Simulation summary

cubic CaGeO3 perovskite in Pm-3m / RPA@r2SCAN / enthalpy of formation -2.46 eV atom⁻¹; vs experiment: CaGeO3 (triclinic, P-1): formation enthalpy = -1285.3 kJ/mol, or -2.6642 eV/atom (298 K)
VMoWSi3C6 in P3m1, SL with (m, n) = (1, 1) / PET-MAD-S 1.6 (machine-learned potential) / elastic constant C44 67.66 GPa / maximum phonon frequency at Γ (simulation cell) 818.8 cm^-1 / Poisson's ratio (Hill) 0.301 / aggregate compressional wave velocity V_P 7.657 km/s / polycrystalline transverse sound velocity 4.082 km/s / elastic Debye temperature θ_D 605.3 K
Sr2Y2O4IBr in P4mm, SL with (m, n) = (1, 1) / vdW-DF2 / direction-averaged hole mass m_h (harmonic mean) 2.740 m_0
Ca2PN3 in Cmc2_1 / RS-DDH / median optical transition energy 9.851 eV